Calculated properties

Formula, Symmetry, Method, Result
NaLiGe₂F₆, C2/c, r2SCAN, electron effective mass along a direction 14° from [100] 0.64 m0; electron mass parallel to the b-axis 2.5 m0; conduction-band effective mass at 14° from the normal to the (001) plane 6.0 m0
Cs₂Bi₂PuS₆, C2/m, r2SCAN+rVV10, conduction-band effective mass at 11° from the normal to the (001) plane 23 m0; electron mass parallel to the b-axis 44 m0
FeBAs₂O₆, C2/c, r2SCAN+U+rVV10, effective mass mn* for electrons 3° away from the c axis 10 m0; electron mass parallel to the b-axis 27 m0
TlV5S8, Cm, r2SCAN, conduction-band effective mass at 18° from the normal to the (001) plane 3.6 m0; electron effective mass along a direction 18° from [100] 5.6 m0; electron mass parallel to the b-axis 13 m0
RbAuSeS₂, C2/c, r2SCAN+rVV10, electron effective mass at 3° from [101] 0.39 m0; electron mass parallel to the b-axis 0.69 m0; electron effective mass at 10° from [10−1] 1.2 m0
C₁₁H₈N₂, Fdd2, r2SCAN+rVV10, electron mass parallel to the c-axis 3.7 m0; electron mass parallel to the b-axis 16 m0; electron effective mass along a 27 m0
YbSbO₃, R-3, r2SCAN, electron mass parallel to the c-axis 26 m0
C₁₁H₁₃BrO₃, C2, r2SCAN+rVV10, conduction-band effective mass at 16° from the normal to the (001) plane 4.0 m0; electron mass parallel to the b-axis 4.2 m0; electron effective mass along a direction 16° from [100] 11 m0
C₁₅H₁₀Br₄N₂, P-1, r2SCAN+rVV10, electron effective mass along a direction 8° from [100] 15 m0; electron effective mass at 25° from [01−1] 26 m0
LiCo(PO4)F, P-1, r2SCAN+U, me* along [1−1−1] 2.1 m0
Na3Y3HfSe8, R-3m, r2SCAN+rVV10, electron mass m* in the basal (ab) plane 0.49 m0; electron mass parallel to the c-axis 1.9 m0
SrP₇, P2₁/c, r2SCAN, electron mass parallel to the b-axis 0.76 m0; electron effective mass along a direction 6° from [100] 0.83 m0; conduction-band effective mass at 6° from the normal to the (001) plane 1.4 m0